DFT results

Task: estimate the optB88-vdW//rev-vdW-DF2 result for SiH₃SiH₂(ads) on Ru(0001) with an initial acetylacetonate coverage of 2.5 per nm² (1.59 nm² cell, acac: acetylacetonate) (remark: the same calculation in rev-vdW-DF2 missed its lab check on clean surfaces; an adsorbate has partly split; an adsorbed state may be short-lived; the clean surface's cell may differ in width).
Answer: change in adsorption energy from the clean surface (positive if weaker) 0.77 eV

Q: What does optB88-vdW//rev-vdW-DF2 give for SiH4 adsorbed on Mo(110) precovered with 10.7 O per nm² (1.12 nm² cell) (remark: the same calculation in rev-vdW-DF2 missed its lab check on clean surfaces; an adsorbed state may be short-lived; it may split as it lands; the layer has a lower arrangement that the search missed; it binds differently on the clean surface)?
A: The change in adsorption energy from the clean surface (positive if weaker) is 1.58 eV.